formula & space group & case & theory & remark & result \\
\hline
W2Mo2Se7Te & Pm & +1.5% biaxial strain in the (100) plane & GFN1-xTB (tight binding) & doubtful: it relaxed to a cell whose proportions differ from the given one's by over 8% & m_h* (harmonic average over directions) 0.465 mₑ; elastic strain energy 4.450 meV atom⁻¹; ⟨σ_∥⟩ (tension positive) 2.387 GPa \\
AlBNSb & R3m, no. 160 & in the AlBNAs lattice & DFT-PBEsol & - & theoretical E_gap 0.00 eV \\
SrPbAl4Te8 & P422 & - & HSE06@PBE & - & theoretical E_gap 2.06 eV \\
MgRuAs2 & R3m & on the lattice of MgRuP2 & PW91 & - & average DOS within approximately ±0.2 eV of the Fermi level 0.762 states/eV per atom; Fermi velocity averaged over the Fermi surface 3.866 10⁵ m/s \\
ordered W₀.₅Mo₀.₅O₃ & Pmma, no. 51 & - & DFT-PBE & doubtful: the gap is so narrow that the bands may be inverted & m_h* (harmonic average over directions) 1.679 mₑ \\
ordered Mg₀.₅Cd₀.₅Se₀.₅Te₀.₅ & Pmm2, no. 25 & - & DFT-HSE06 & - & theoretical E_g^dir 2.092 eV \\
HfMoS5 & I4mm & at 3 GPa & DFT-PBE & - & lattice parameter along the a axis 6.477 Å; length of lattice vector c 10.96 Å; crystallographic density D_x 3.140 g/cm^3; average nearest-neighbor distance ⟨d_NN⟩ 2.258 Å; minimum first-shell distance around S 2.175 Å; maximum first-shell S–neighbour separation r_max 2.400 Å \\
ordered In₀.₅Ga₀.₅Se & R3m, no. 160 & - & SevenNet-0+D3(BJ) (machine-learned potential) & - & minimum optical phonon frequency ω_min at the Γ point (imaginary modes negative) 34.86 1/cm \\